Simulation summary

With r2SCAN meta-GGA, we obtain for Ta5VIr2 in P-4m2 a bare conduction-electron plasma energy E_p of 3.71 eV, a ħω of the lowest plasmon of 23.50 eV, a solar-weighted absorptance of an optically thick sample of 36 %, a light transmittance τ_v of a 10 nm layer of 11 %, a width of the hyperbolic region of 0.00 eV and a ⟨ε_2^inter⟩ (800–2500 nm) of 55.